First-principles data

compound; case; functional; remark; principal ²⁹Si hyperfine value (smallest in size) [MHz]; principal ²⁹Si hyperfine value (middle in size) [MHz]; principal ²⁹Si hyperfine value (largest in size) [MHz]
diamond cubic elemental silicon; Re interstitial defect (Re_i), charge -1, spin 1, about Td symmetry, nucleus: Si with 4 Si at 2.35 to 2.36 Å, 5.94 Å from the atom with the most spin, mean of 12 alike; HSE06; "sensitive to the k-mesh; the isotropic part lacks core polarization"; -7.34; -7.68; -8.65